DFT results

With r2SCAN, we obtain for Gd4Co3Ga16 (P4/mmm) a total magnetic moment per atom of 0.00 μB/atom. Calculations on Na2FeN2 (Ibam) with r2SCAN yield a total magnetic moment per atom of 0.00 μB/atom. Calculations on Y2Nb2GeSi (P4mm) with r2SCAN yield a total magnetic moment per atom of 0.23 μB/atom. With r²SCAN+U, we obtain for Ac3NiAl2O9 (P-3m1) a total magnetic moment per atom of 0.07 μB/atom. Calculations on Ba6PdAu (R-3) with r2SCAN yield a total magnetic moment per atom of 0.07 μB/atom. With r²SCAN+U, we obtain for Mn(BF4)2 (Pnma) a total magnetic moment per atom of 0.00 μB/atom. With r²SCAN+rVV10, we obtain for LiSr2CeTe4 (P2/m) a total magnetic moment per atom of 0.00 μB/atom. Calculations on MgAl4VO8 (R3m) with r²SCAN+U yield a total magnetic moment per atom of 0.00 μB/atom. With r²SCAN+U, we obtain for RbCo2O4 (Pmmn) a total magnetic moment per atom of 0.00 μB/atom. Calculations on La8CoRhPt2 (P2/m) with r2SCAN yield a total magnetic moment per atom of 0.00 μB/atom. Calculations on C6H10Cl2CuN14 (P21/c) with r²SCAN+rVV10 yield a total magnetic moment per atom of 0.03 μB/atom. With r2SCAN, we obtain for Sc2CoNiC (P4/mmm) a total magnetic moment per atom of 0.26 μB/atom. Calculations on La3Cu3Si (C2/m) with r2SCAN yield a total magnetic moment per atom of 0.06 μB/atom. Calculations on Rb4MgPu3O12 (Im-3m) with r2SCAN yield a total magnetic moment per atom of 0.30 μB/atom. Calculations on InTi5Se2S6 (C2/m) with r2SCAN yield a total magnetic moment per atom of 0.00 μB/atom. With r2SCAN, we obtain for BaLaAl (Cmcm) a total magnetic moment per atom of 0.00 μB/atom.